Simulation summary

## the reaction NiCp(NO)* → Ni(Cp)* + NO* on Al/Ni-terminated NiAl(110) precovered with 3.0 (Cp) per nm², 1.64 nm² cell
rev-vdW-DF2 results
Ni-N distance in the transition state (breaking bond): 2.79 Å
magnitude of the transition state's imaginary frequency (rigid slab): 82 cm-1
net Bader charge on the adsorbate in the transition state: -2.16 e
zero-point correction to the forward barrier: -0.04 eV